We ran rev-vdW-DF2 on TiTeSe2 [Pm] (+3.6% uniaxial strain along [100]) (remark: doubtful) and found that its energy relative to the unstrained cell is 8.239 meV/atom. When CsAuS2O8 [P-1] is calculated with HSE, the energy of formation is -1.32 eV per atom. When Ti2Cu3 [I4/mmm] is calculated with DFT-LDA, the density of states within about 0.2 eV of the Fermi level is 1.094 states/eV per atom and the largest spin moment on one atom is 0.000 μB. When KCu2PSe4 [I222] is calculated with MGGAC, the mean electron mass is 0.65 electron masses. When BaIrRhO6 [P-31m] is calculated with MACE-MPA-0 (machine-learned potential), the shear modulus (Hill average) is 26.30 GPa, the Young's modulus (Hill average) is 71.00 GPa, the highest zone-centre vibration of the computed cell is 575.3 cm⁻¹, the energy relative to the P312 order is 36.46 meV/atom, the Poisson's ratio (Hill average) is 0.350 and the longitudinal speed of sound in a polycrystal is 4.288 km/s. When Sn2STe [P4/mmm] is calculated with SCAN+rVV10, the energy of formation is -0.23 eV per atom. We ran GGA-PBEsol on Ta2Ir5Co [Amm2] and found that its lattice constant a is 4.395 Å, its lattice constant b is 5.480 Å, its lattice constant c is 9.462 Å, its density is 20.14 g/cm³ and its mean distance to the nearest neighbour is 2.676 Å. When C7H8O2Te [P-1] (at 4 GPa) is calculated with HLE17, the mean electron mass is 1.84 electron masses. We ran GGA-PBEsol on SrPd3Ge [Imma] and found that its energy of formation is -0.60 eV per atom. When Fe3Co [Immm] is calculated with MACE-MPA-0 (machine-learned potential), the shear modulus (Hill average) is 101.0 GPa, the Young's modulus (Hill average) is 261.9 GPa, the Poisson's ratio (Hill average) is 0.297, the longitudinal speed of sound in a polycrystal is 6.615 km/s, the transverse speed of sound in a polycrystal is 3.557 km/s and the elastic Debye temperature is 519.7 K. When C4H3OsO4P [Cc] is calculated with r2SCAN+rVV10, the energy of formation is -0.52 eV per atom. When Ta3MoSi2 [Fmm2] is calculated with r²SCAN, the energy of formation is -0.52 eV per atom. We ran GGA-PBEsol on TiNiAl6 [C2] (-0.8% uniaxial strain along [100]) and found that its calculated band gap is 0.00 eV. We ran HSE on Zr4N3 [C2/m] and found that its density of states within about 0.2 eV of the Fermi level is 0.302 states/eV per atom. When LuNi4Ga2Al [R-3m] (+1% (10-10) biaxial strain) is calculated with HSE, the calculated band gap is 0.00 eV. We ran HSE06+D3(BJ) on NbPt4Se8Te2 [P3m1] (+2.4% biaxial strain in the (0001) plane) and found that its density of states within about 0.4 eV of the Fermi level is 0.274 states/eV per atom. We ran GGA-PBEsol on Hf2GeSiO8 [P-4m2] (+1.5% (001) biaxial strain) (remark: doubtful) and found that its lowest optical phonon at the zone centre (negative if imaginary) is -138.4 cm⁻¹. We ran r²SCAN on AgCu4PtSn2 [Pmm2] and found that its density is 10.82 g/cm³, its mean distance to the nearest neighbour is 2.696 Å, its lattice constant a is 4.429 Å, its lattice constant b is 5.668 Å, its lattice constant c is 4.858 Å and its mean distance from the Pt site to its 12 nearest neighbours is 2.776 Å. We ran DFT-LDA on Se2F [C2/m] (remark: doubtful: the smearing may have much effect on the result) and found that its bulk modulus is 38 GPa. When Ir3CuAl4 [P2/m] is calculated with HSE, the density of states within about 0.2 eV of the Fermi level is 0.261 states/eV per atom. We ran MS0 on Nb3Mo3Ni2 [P4mm] and found that its calculated band gap is 0.00 eV. We ran r2SCAN+rVV10 on Cr4AlN3 [P63/mmc] (at the lattice parameters of Ti4AlN3) and found that its net moment is 1.39 μB per atom. When DyHO2 [P21/m] is calculated with TASK, the net moment is 1.25 μB per atom. When C2As2F12N2Te4 [P21/c] is calculated with rVV10 (remark: doubtful), the hole mass (harmonic mean over directions) is 3.240 m_e.